HISS run on O interstitial in amorphous In-Ga-Zn-O (In:Ga:Zn = 2:1:1), site hosting a peroxo group at defect charge 0, one O bound to two In (2.25, 2.34 Å) and the other to three In (2.23, 2.29, 2.30 Å) (remark: a learned potential made the glass; not checked against measurements, and a related check on crystals missed; a single hole may be bound too weakly; one site in one model; includes a lasting rearrangement of the glass) finished: (0/−1) thermodynamic transition level below the conduction band edge = 0.62 eV, (−1/−2) thermodynamic transition level below the conduction band edge = 1.78 eV, (−1/−2) thermodynamic transition level above the valence band edge = 1.26 eV
DD-PBE0 run on O interstitial in amorphous In-Ga-Zn-O (In:Ga:Zn = 1:4:1), where, in charge state 0, a peroxide bond joins an O lying 1.94 Å from Ga and 2.22 Å from In to an O lying 1.93 and 2.27 Å from two Ga atoms (remark: a learned potential made the glass; not checked against measurements, and a related check on crystals missed; one site in one model) finished: (0/−2) thermodynamic transition level below the conduction band edge = 2.19 eV, (0/−2) thermodynamic transition level above the valence band edge = 2.04 eV
DD-PBE0 run on H interstitial in amorphous In-Hf-Zn-O (In:Hf:Zn = 3:1:2), number of atoms: 145, sample index: 3 (remark: a learned potential made the glass; not checked against measurements) finished: (+1/-1) transition level below the conduction band minimum (most stable site for each charge state, hydride only for charge -1) = -0.35 eV, (+1/-1) charge transition level below the conduction band minimum, between the most stable site of each charge state = -0.03 eV
HSE06 (relaxed in HSE06) run on H at an interstitial site in amorphous In-Si oxide (In:Si = 14:1 at. ratio), number of atoms: 152, sample index: 6 (remark: a learned potential made the glass; not checked against measurements; the RPA puts such levels lower in energy) finished: (+1/-1) transition level below the conduction band minimum (most stable site for each charge state, hydride only for charge -1) = -1.47 eV